First-principles data

With PET-OMAD-S (machine-learned potential), we obtain for In<sub>4</sub>Ag<sub>7</sub>AuBi<sub>2</sub>Sb<sub>2</sub> (Cm, monoclinic) (remark: doubtful: the cell and its end members may not have kept one structure) a mixing energy relative to In<sub>2</sub>Au<sub>4</sub>BiSb and In<sub>2</sub>Ag<sub>4</sub>BiSb in the Amm2 structure of 0.411 meV/atom.